gas-phase reaction V(OH)4 → V(OH)3 + OH by ωB97M-V//PBE0-D3(BJ) in PySCF (remark: not checked against measurements) -> BDE at 298 K 362.0 kJ/mol
gas-phase reaction TiF → Ti + F by r2SCAN-D4//PBE0-D3(BJ) (remark: a ground state's spin is unsure) -> BDE at 298 K 628.4 kJ/mol
gas-phase reaction PbH → Pb + H by CCSD(T)//PBE0-D3(BJ) (remark: spin-orbit coupling is treated only roughly) -> BDE at 298 K 178.6 kJ/mol
gas-phase reaction SnF4(NMe3) → SnF4 + NMe3 by ωB97M(2)//PBE0-D3(BJ) (remark: not checked against measurements) -> BDE at 298 K 142.9 kJ/mol
gas-phase reaction Ge(OEt)4 → Ge(OEt)3 + OEt by r2SCAN-D4//PBE0-D3(BJ) (remark: not checked against measurements) -> BDE at 298 K 349.9 kJ/mol
gas-phase reaction BH2(OH) → BH(OH) + H by r2SCAN-D4//PBE0-D3(BJ) (remark: not checked against measurements) -> BDE at 298 K 413.8 kJ/mol
gas-phase reaction Ru(EtCp)2 → Ru(EtCp) + EtCp by ωB97M-V//PBE0-D3(BJ) (remark: not checked against measurements; unsure, as CCSD(T) disagrees) -> BDE at 298 K 577.3 kJ/mol, reaction free energy at 298 K and 1 bar 506 kJ/mol, reaction free energy at 500 K and 1 bar 456 kJ/mol, reaction free energy at 700 K and 1 bar 407 kJ/mol
gas-phase reaction GeCl2(NHMe2) → GeCl2 + HNMe2 by CCSD(T)//PBE0-D3(BJ) (remark: not checked against measurements) -> BDE at 298 K 113.7 kJ/mol